[MACE-MPA-0 (machine-learned potential)] RbTaO₃ (rubidium tantalum oxide) [R3̄]: lowest ω_opt(Γ) (< 0 if imaginary) = 71.31 cm-1